Simulation summary

According to hybrid DFT (HSE06), a neutral copper-on-zirconium antisite defect in cubic CuMoTiZr in F-43m, cubic (32-atom cell) has a density of states within about 0.4 eV of the Fermi level of 0.559 states/eV per atom.
According to DFT (PBEsol), Cr substituting for Zr in Zr2Si in I4/mcm (6.25% Cr) has a density of states within about 0.4 eV of the Fermi level of 0.597 states/eV per atom, a spin polarisation near the Fermi level of 2.60 %, a net spin moment of the cell of 0.403 μB and a largest spin moment on one atom of 1.037 μB.